- SiO2(101) (α-cristobalite, 4.9 single silanols/nm²), loss peak (mostly the O-H stretch of weakly hydrogen-bonded OH bonded to Si; the higher in wavenumber of 2 such) in the infrared difference spectrum (after less before, reacting groups only, field normal to the surface, 20 cm-1 line width) of the step O-H* + Si(nPr)(OMe)3 → O-Si(OMe)3* + C3H8, simulation cell of 1.6 nm²: r²SCAN+rVV10 (remark: not checked against measurements; the product may have lower forms) loss of infrared intensity per cell, expressed as that of a single line of equal height 7.2 km/mol
- hydroxylated α-Al2O3(0001) surface with 15.3 bridging OH groups per nm², loss peak (mostly the antisymmetric deformation of CH3 bonded to Si) in the infrared difference spectrum (after less before, reacting groups only, field normal to the surface, 20 cm-1 line width) of the step O-SiMe3* + Al2Me6 → O-Al2Me5* + SiMe4 (earlier: SiMe3(NMe2) binds at O-H and loses NMe2 as HNMe2), simulation cell of 1.4 nm²: r²SCAN+rVV10 (remark: not checked against measurements; the product may have lower forms) loss of infrared intensity per cell, expressed as that of a single line of equal height 9.0 km/mol